At the HSE06 hybrid DFT level, orthorhombic Mn2 N4 W1 Zn1 in Pmn2<sub>1</sub> shows a net moment of 0.0 μB/atom.